Simulation summary

## antipolar Pbca-ZrO2 with 12.5% of the host cations replaced by scandium and 6.25% by tungsten, fully relaxed Zr26Sc4W2O64 supercell, one special quasi-random structure
r2SCAN+rVV10 results
mean Bader charge on Sc atoms: 2.14 e
mean Bader charge on Zr atoms: 2.69 e
mean Bader charge on W atoms: 3.13 e
mean Bader charge on O atoms: -1.32 e

## cation-anion co-doped m-ZrO2 (P21/c), Sc on 6.25% of cation sites, Cl on 3.12% of anion sites, fully relaxed Zr30Sc2O62Cl2 supercell, one special quasi-random structure
r2SCAN+rVV10 results
mean Bader charge on Sc atoms: 2.08 e
mean Bader charge on Zr atoms: 2.68 e
mean Bader charge on O atoms: -1.34 e
mean Bader charge on Cl atoms: -0.70 e

## t-phase ZrO2 (P42/nmc) with 12.5% Sc (cation-site basis) and 3.12% compensating O vacancies (O-site basis), epitaxially strained to the (111) plane of the polar phase at +2% biaxial strain, in its own lowest-energy orientation, single Zr28Sc4O62 SQS
r2SCAN+rVV10 results
remark: the tetragonal cell is distorted, and is tetragonal only on average
mean Bader charge on Sc atoms: 2.12 e
mean Bader charge on Zr atoms: 2.69 e
mean Bader charge on O atoms: -1.35 e